Computed values

Compound	Space group	Case	Method	Remark	Result	experimental value
LaGa3 intermetallic	P63/mmc	Si at the Ga position (Si_Ga), 1 of 18 replaced	HSE06	-	electronic DOS in a window of about ±0.4 eV centered on the Fermi energy 0.229 states/eV per atom	-
Sb2Te3	Fdd2	-	PBEsol	-	compression modulus 24 GPa	Sb2Te3 (R-3m): bulk modulus = 44.8 GPa (single crystal)
InAl2GaBP5	Cm	-	PET-OMat-S (machine-learned potential)	-	average volume per atom 20.0 A^3/atom	-
NiAu2Sb6	P-31m	(11-20) surface, 13.6 Å film	vdW-DF2	-	work function φ 4.90 eV	-
InGaAs2 (indium gallium arsenide)	Pmm2	P at the As position (P_As) (next to 3 Ga and 1 In), 1 of 12 replaced	r2SCAN-L	doubtful: it includes the strain energy of another functional's geometry	ΔE_sub -0.01 eV	-
alpha-Li2O	-	Fe at the Li position (Fe_Li), 1 of 32 replaced	sX-LDA	-	computed energy separation between the highest filled and lowest empty states 1.135 eV; net spin magnetic moment per cell 3 μ_B; largest local magnetic moment (spin contribution) 2.902 μ_B	-
NaGdS2 (sodium gadolinium sulfide)	R-3m	neutral vacancy on the Na sublattice (V_Na), relative to the pure elements, supercell of 28 atoms	mBEEF	doubtful: it includes the strain energy of another functional's geometry	E_form 3.83 eV	-
In4P2AsSb	I-42m	S at the As position (S_As), 1 of 4 replaced	r2SCAN	-	computed largest spacing between adjacent energy levels near the Fermi level 0.259 eV; computed energy separation between the highest filled and lowest empty states 0.000 eV	-
YNiGa intermetallic	Pnma	neutral Ni on the Y site (Ni_Y), cell size N_atoms = 24	rev-vdW-DF2	-	electronic DOS in a window of about ±0.4 eV centered on the Fermi energy 0.691 states/eV per atom	-
NaCl-type AmP	-	(110) facet, 8.0 Å thick	PBEsol+SOC	-	surface energy per unit area 1.48 J/m²	-
MgLaRhGe2 (magnesium lanthanum rhodium germanide)	I-4m2	(100) facet, 6.2 Å thick	r2SCAN	-	⟨dNN⟩ 2.651 Å; film thickness t from the outermost nuclear positions 4.854 Å; separation of the closest pair of atoms 2.460 Å	-
PtHg intermetallic	P4/mmm	(110) facet, 4.2 Å thick	WC	doubtful	electronic DOS in a window of about ±0.2 eV centered on the Fermi energy 0.512 states/eV per atom	-
La5PSb4	I4/mmm	(110) facet, 12.7 Å thick	vdW-DF2	-	electronic DOS in a window of about ±0.2 eV centered on the Fermi energy 0.080 states/eV per atom	-
Sc4CSn2	I4/mmm	Si substituting for C, 1 in 5	vdW-DF2	doubtful: it includes the strain energy of another functional's geometry	ΔE_sub 2.55 eV	-
YRu6P4	P-6m2	neutral Ru vacancy (11-fold site), 33-atom cell	r2SCAN	-	electronic DOS in a window of about ±0.4 eV centered on the Fermi energy 0.481 states/eV per atom	-
PbO2 (lead oxide)	Pnma	Cu at the Pb position (Cu_Pb), 1 of 8 replaced	r2SCAN	-	unit-cell parameter a 8.288 Å; b-axis lattice constant 3.417 Å; length of lattice vector c 5.551 Å; ⟨dNN⟩ (dopant site, 7-fold coordination) 2.136 Å; change in average atomic volume -1.970 %	-
MgCd2HgS4	P3m1	neutral Mg vacancy, 32-atom cell	TM	doubtful: the moment doesn't fit the electron count, so bands are partly filled on this k-mesh	net spin magnetic moment per cell 1.56 μ_B; largest local magnetic moment (spin contribution) 0.270 μ_B	-
ScPt2Zn intermetallic	I-4m2	(100) facet, 3.8 Å thick	SCAN+rVV10	-	electronic DOS in a window of about ±0.2 eV centered on the Fermi energy 0.482 states/eV per atom	-
hexagonal WSi2	-	Mg at the W position (Mg_W), 1 of 9 replaced	rev-vdW-DF2	doubtful: it includes the strain energy of another functional's geometry	ΔE_sub 2.08 eV	-
Ba2CdSe2F2	P-4m2	S at the F position (S_F) (site 1 of 2), 1 of 8 replaced	PBEsol	-	ΔE_sub 5.88 eV	-
Cs4Cl3Br	I4/mmm	neutral Cl-on-Br antisite, 32-atom cell, from the pure elements	PBEsol	-	E_form -0.28 eV	-
TiSn3S8 (titanium tin sulfide)	P-3m1	Br at the S position (Br_S) (site 3 of 4), 1 of 24 replaced	rev-vdW-DF2	doubtful: the moment doesn't fit the electron count, so bands are partly filled on this k-mesh	net spin magnetic moment per cell 0.608 μ_B; largest local magnetic moment (spin contribution) 0.074 μ_B	-
In5Sn3 intermetallic	P4/mmm	Ag at the In position (Ag_In) (site 1 of 3), 1 of 20 replaced	LDA	doubtful	electronic DOS in a window of about ±0.4 eV centered on the Fermi energy 0.455 states/eV per atom	-
AgCd2GaS4	Pmn21	Ti substituting for Ga, 1 in 4	r2SCAN+rVV10	doubtful: it includes the strain energy of another functional's geometry	ΔE_sub -0.89 eV	-